First-principles data

Task: estimate the transition-state theory on HSE06-D3(BJ)//r²SCAN+rVV10 (no better than guessing on published processes) result for the initial uptake of HfCl4 after the inhibitor butylphosphonic acid (100 Pa; a layer with a one-molecule gap in each cell wherever it stays) on Si(100)-(2×1), with one H on each dimer atom versus amorphous SiO2 with 4.1 OH per nm² (precursor at 10 Pa) (remark: r2SCAN+rVV10 missed its lab check on sticking probabilities; first steps on ideal surfaces, not a film's selectivity; one patch of a glass that a learned potential made; the limits are for a further step that takes 1 s or no time; the slab has a lower form; this approach missed its lab check on selectivity; uptake on SiO2 may be too high).
Answer: lower bound on log10 of the ratio of the uptake rate on H-terminated Si to that on SiO2 at 150 °C -16.5, lower bound on log10 of the ratio of the uptake rate on H-terminated Si to that on SiO2 at 250 °C -14.2, lower bound on log10 of the ratio of the uptake rate on H-terminated Si to that on SiO2 at 350 °C -12.6, upper limit of log10 selectivity (ratio of uptake rates) for H-terminated Si over SiO2 at 150 °C -10.7, upper limit of log10 selectivity (ratio of uptake rates) for H-terminated Si over SiO2 at 250 °C -9.5 and upper limit of log10 selectivity (ratio of uptake rates) for H-terminated Si over SiO2 at 350 °C -8.7